{"compound": "aluminum nitride", "system": "S(N)-O(N) associate, charge +1, spin 1/2, about C1 symmetry, nucleus: N with 4 Al at 1.86 to 1.90 Å, 1.86 Å from the atom with the most spin", "method": "r2SCAN on HSE06 geometries", "remark": "this charge is never the stable one; in a test radical the isotropic part was over 25% off the all-electron value", "isotropic part of the nitrogen-14 hyperfine tensor [MHz]": 29.4, "dipolar hyperfine coupling T of ¹⁴N (A∥ = A_iso + 2T) [MHz]": 2.49}
{"compound": "gallium nitride", "system": "Zn(Ga)-B(Ga) associate, charge 0, spin 1/2, about C1 symmetry, nucleus: N with 4 Ga at 1.94 to 1.96 Å, 2.98 Å from the atom with the most spin", "method": "r2SCAN on HSE06 geometries", "remark": "in a test radical the isotropic part was over 25% off the all-electron value", "isotropic part of the nitrogen-14 hyperfine tensor [MHz]": 6.03, "dipolar hyperfine coupling T of ¹⁴N (A∥ = A_iso + 2T) [MHz]": 2.94}
{"compound": "cubic boron nitride", "system": "Mg(B), charge +1, spin 1, about C3v symmetry, nucleus: N with 4 B at 1.55 to 1.57 Å, 2.37 Å from the atom with the most spin, mean of 6 alike", "method": "DD-PBE0 on HSE06 geometries", "remark": "probably depends on the cell's size", "isotropic part of the nitrogen-14 hyperfine tensor [MHz]": 1.74, "dipolar hyperfine coupling T of ¹⁴N (A∥ = A_iso + 2T) [MHz]": 1.79, "CQ(¹⁴N) [MHz]": 0.38, "net unpaired spin inside the atomic Voronoi polyhedron [electrons]": 0.057}